First-principles data

Compound	Symmetry	Method	Result
WCaSr2N4	Pmn21, No. 31	r2SCAN	static relative permittivity 10.1
D024 TiPt3	P63/mmc	r2SCAN	phonon free energy Fph(50 K) 25 meV/atom; phonon free energy Fph(100 K) 21 meV/atom; phonon free energy Fph(200 K) -1 meV/atom; phonon free energy Fph(298 K) -35 meV/atom; phonon free energy Fph(600 K) -181 meV/atom; phonon free energy Fph(1000 K) -434 meV/atom